HfNi2ZnAl4 (space group I4/mmm) by DFT-r2SCAN => mean atomic volume 14 A^3/atom
CrAu4 (space group I4/m), (301) surface by DFT-r2SCAN => E_surf 1.2 J m⁻²
rhombohedral FeF3 (space group R-3c), (01-12) surface by r²SCAN+U => E_surf 0.7 J m⁻²
SrPt5Si12 (space group C2/m) by DFT-r2SCAN => elongation of the Wulff polyhedron 1.04, equilibrium crystal shape (ECS) flatness 1.237, Wulff area fraction of the main facet family 16 %, ⟨γ⟩_Wulff 1.17 J m⁻², ΔEf (5 nm particle) -0.342 eV atom⁻¹, equilibrium morphology sphericity 0.94
Li2CuO2 (dilithium cuprate) (space group C2/m) by DFT-r2SCAN => shear modulus μ 54 GPa, modulus of elasticity in tension 137 GPa
kesterite copper magnesium tin selenide by DFT-HSE06 => calculated minimum direct band gap 1.00 eV, calculated energy gap including spin-orbit interaction 0.91 eV
AgTa3O8 (space group Ibam) by DFT-r2SCAN => ΔEf -2.7 eV atom⁻¹
In2WO6 (space group P212121) by DFT-r2SCAN => ΔEf -2.0 eV atom⁻¹